## Li5CuO4 (#12), Cd dopant on a Cu site (Cd(Cu)), sublattice concentration 1/7
LDA results
total spin moment ms of the cell: 0.999 Bohr magnetons
largest on-site spin moment: 0.153 Bohr magnetons